[HSE06] N_O near the Al2SiO5/GaN(0001) interface, 0.8 Å into amorphous Al2SiO5 from interface 1, Ga face (0001) of GaN against Al2SiO5, site bonded to 2 Al + 1 Ga (remark: one site in one model): total spin magnetic moment (q = -1) = 0.00 μB, nearest-neighbor distance of the N atom, to Al, charge state -1 = 1.778 Å, intrinsic atomic orbital (IAO) partial charge of N in charge state -1 = -1.09 e